DFT results

1. Si dangling bond with two Si and one O back bonds near the Si(001)/Al2O3 interface, 0.6 Å into the Si from interface 1, the upper (001) face of Si against Al2O3, total charge 0, reaction: Si• + H2S → Si-SH + H: DFT-r2SCAN (remark: one path at one site in one model; the bonds that change differ from those named; the released atom ends up bonded, not free; only one step of a longer route, starting from an intermediate; not checked against measurements) apparent activation energy relative to the separated neutral dangling bond and gas-phase H2S 0.97 eV, energy of the reaction-path end point relative to the neutral dangling bond and H2S at infinite separation 0.72 eV